First-principles data

Formula, Symmetry, System, Method, Result
NbRb2SeBr5, "I4mm, no. 107", -, r2SCAN+D3(BJ)-ATM, calculated bandgap 1.38 eV
NbSiAs, "P4/nmm, no. 129", biaxially strained by -3% in the (110) plane, PBEsol+DMFT, largest local d moment surviving at long times in the paramagnet 0.027 μ_B; max. instantaneous d moment 1.696 μ_B; mass enhancement m*/m 1.048